DFT results

Formula; Symmetry; Theory; Remark; Energy of mixing from Hg2GeTe4 and Cd2GeTe4 in the I-42m structure [meV/atom]
CdGe₂Hg₃Te₈; C2; AM05; doubtful: it includes the strain energy of another functional's geometry; -0.060